First-principles data

[r2SCAN on HSE06 geometries] polar orthorhombic HfO₂ [Pca2₁], Sr–vacancy complex (Sr_Hf–V_O), charge +1, spin 1/2, on the O site with 3 Hf at a mean 2.10 Å, about C1 symmetry, nucleus: O with 3 Hf at 2.07 to 2.81 Å, 1 O at 2.19 Å and 1 Sr at 2.67 Å, with the most spin (remark: this charge is never the stable one; the electron may be partly the host's own; in a test radical the isotropic part was over 25% off the all-electron value): isotropic ¹⁷O hyperfine coupling a = -76.1 MHz, axial ¹⁷O hyperfine coupling b (A∥ = a + 2b) = -77.0 MHz
[HSE06] bixbyite In2O3 [Ia-3], vanadium (V, which isn't a vacancy) on In's site, charge 0, spin 1, on the In site with 6 O at a mean 2.19 Å, about C2 symmetry, nucleus: O with 1 V at 2.07 Å and 3 In at 2.17 to 2.25 Å, 2.07 Å from the atom with the most spin, mean of 2 alike: isotropic ¹⁷O hyperfine coupling a = 2.17 MHz, axial ¹⁷O hyperfine coupling b (A∥ = a + 2b) = 1.09 MHz, quadrupole coupling eQVzz/h of ¹⁷O = 1.87 MHz, field-gradient asymmetry η = 0.47, net spin on the atom (in its Voronoi cell) = 0.007 electrons, net s spin on the atom (in its PAW sphere) = -0.001 electrons
[PBEsol on HSE06 geometries] monoclinic ZrO₂, Nb–H complex (Nb_Zr–Hᵢ), charge -1, spin 1/2, about C1 symmetry, nucleus: O with 3 Zr at 2.15 to 2.20 Å, 1 H at 2.26 Å and 1 Nb at 2.26 Å, 2.26 Å from the atom with the most spin: isotropic ¹⁷O hyperfine coupling a = 1.92 MHz, axial ¹⁷O hyperfine coupling b (A∥ = a + 2b) = -1.98 MHz, net spin on the atom (in its Voronoi cell) = 0.016 electrons
[DD-PBE0 on HSE06 geometries] θ-Al₂O₃ [C2/m], Mg–H complex (Mg_Al–Hᵢ), charge +1, spin 1/2, on the Al site with 6 O at a mean 1.93 Å, about C1 symmetry, nucleus: O with 3 Al at 1.77 to 1.87 Å, 2.63 Å from the atom with the most spin (remark: HSE06, which gave the structure, may spread the hole too far): isotropic ¹⁷O hyperfine coupling a = -10.5 MHz, axial ¹⁷O hyperfine coupling b (A∥ = a + 2b) = -8.10 MHz, quadrupole coupling eQVzz/h of ¹⁷O = 4.02 MHz, net spin on the atom (in its Voronoi cell) = 0.043 electrons